First-principles data

## gas-phase reaction GeMe3(NEt2) → GeMe3 + NEt2
PBE0-D3(BJ) results
remark: not checked against measurements
bond dissociation enthalpy at 298 K: 294.1 kJ/mol
reaction entropy at 298 K and 1 bar: 188 J/(mol K)

## the gas-phase reaction SiCl4(NH2Me) → SiCl4 + MeNH2
ωB97M-V//PBE0-D3(BJ) results
remark: not checked against measurements
bond dissociation enthalpy at 298 K: 23.3 kJ/mol
Gibbs energy of reaction at 298 K and 1 bar: -23 kJ/mol
Gibbs energy of reaction at 500 K and 1 bar: -56 kJ/mol
Gibbs energy of reaction at 700 K and 1 bar: -88 kJ/mol

## gas-phase reaction GaMe3(NH3) → GaMe3 + NH3
r2SCAN-D4//PBE0-D3(BJ) results
remark: this method missed its lab check
bond dissociation enthalpy at 298 K: 68.5 kJ/mol

## gas-phase reaction Hf(OMe)3(OiPr) → Hf(OMe)3 + OiPr
PBE0-D3(BJ) results
remark: not checked against measurements
bond dissociation enthalpy at 298 K: 472.3 kJ/mol
reaction entropy at 298 K and 1 bar: 205 J/(mol K)

## gas-phase reaction Si(NiPr2)(OMe)3 → Si(OMe)3 + NiPr2
PBE0-D3(BJ) results
remark: not checked against measurements
bond dissociation enthalpy at 298 K: 400.7 kJ/mol
reaction entropy at 298 K and 1 bar: 211 J/(mol K)

## gas-phase reaction Zr(OMe)4(CO) → Zr(OMe)4 + CO
ωB97M(2)//PBE0-D3(BJ) results
remark: not checked against measurements
bond dissociation enthalpy at 298 K: 6.6 kJ/mol

## gas-phase reaction WF5(SMe) → WF5 + SMe
CCSD(T)//PBE0-D3(BJ) results
remark: not checked against measurements
bond dissociation enthalpy at 298 K: 228.1 kJ/mol

## gas-phase reaction Hf(NMe2)4(CO) → Hf(NMe2)4 + CO
CCSD(T)//PBE0-D3(BJ) results
remark: not checked against measurements
bond dissociation enthalpy at 298 K: 9.8 kJ/mol

## gas-phase reaction BiMe2(OiPr) → BiMe2 + OiPr
CCSD(T)//PBE0-D3(BJ) results
remark: not checked against measurements
bond dissociation enthalpy at 298 K: 265.0 kJ/mol

## gas-phase reaction HfCl2(OH)2 → HfCl(OH)2 + Cl
PBE0-D3(BJ) results
remark: not checked against measurements
bond dissociation enthalpy at 298 K: 505.7 kJ/mol
reaction entropy at 298 K and 1 bar: 132 J/(mol K)

## gas-phase reaction NiCl2(NH3) → NiCl2 + NH3
CCSD(T)//PBE0-D3(BJ) results
remark: the program warned about an electronic state
bond dissociation enthalpy at 298 K: 134.1 kJ/mol

## gas-phase reaction Ti(SiH3)(NMe2)3 → Ti(SiH3)(NMe2)2 + NMe2
PBE0-D3(BJ) results
remark: not checked against measurements
bond dissociation enthalpy at 298 K: 337.8 kJ/mol
reaction entropy at 298 K and 1 bar: 223 J/(mol K)

## gas-phase reaction SnF4(SMe2) → SnF4 + Me2S
ωB97M-V//PBE0-D3(BJ) results
remark: not checked against measurements
bond dissociation enthalpy at 298 K: 94.0 kJ/mol
Gibbs energy of reaction at 298 K and 1 bar: 49 kJ/mol
Gibbs energy of reaction at 500 K and 1 bar: 17 kJ/mol
Gibbs energy of reaction at 700 K and 1 bar: -14 kJ/mol

## the gas-phase reaction BiMe2Br → BiMe2 + Br
CCSD(T)//PBE0-D3(BJ) results
remark: not checked against measurements
bond dissociation enthalpy at 298 K: 275.3 kJ/mol

## gas-phase reaction SiH2(NMe2)2 → SiH2(NMe2) + NMe2
ωB97M-V//PBE0-D3(BJ) results
remark: not checked against measurements
bond dissociation enthalpy at 298 K: 391.1 kJ/mol
Gibbs energy of reaction at 298 K and 1 bar: 333 kJ/mol
Gibbs energy of reaction at 500 K and 1 bar: 292 kJ/mol
Gibbs energy of reaction at 700 K and 1 bar: 251 kJ/mol

## gas-phase reaction SeMe(SiH3) → SeMe + SiH3
PBE0-D3(BJ) results
bond dissociation enthalpy at 298 K: 300.5 kJ/mol
reaction entropy at 298 K and 1 bar: 145 J/(mol K)